Calculated properties

At the PBEsol level, Nb1 Rb1 Se3 in Cmc21, #36 shows a volume of 27 Å³/atom.
According to PBEsol, B3 W2 in Imm2, #44 has a formation energy of -0.4 eV/atom.
According to HSE06, MgAg2Al2 in C2/m (+1.2% biaxial strain in the (001) plane) has a density of states within about 0.2 eV of the Fermi level of 0.199 states/eV per atom and a mean in-plane stress, positive in tension of 1.539 GPa.
According to PBEsol, Li2Ag2TiS4 in C222 has a mean electron effective mass of 1.36 m_e.
At the r2SCAN+rVV10 level, HfSnPtSe6 in R3 shows a calculated band gap of 1.0 eV.
According to r²SCAN, In1 S1 Tl1 in Cmcm, #63 (keeping the KInS lattice) has a mean distance to the nearest neighbour of 2.762 Å and a mean distance from the Tl site to its 4 nearest neighbours of 3.161 Å.
According to SevenNet-0 (machine-learned potential), LaZrNi2Ge2 in P-3m1 has a formation energy of -0.8 eV/atom.
According to LDA, ordered Hg0.2Zn0.8S0.2Se0.8 in I-4m2, #119 (remark: doubtful: the result may owe much to the strain of another method's geometry) has a calculated smallest direct gap of 0.445 eV.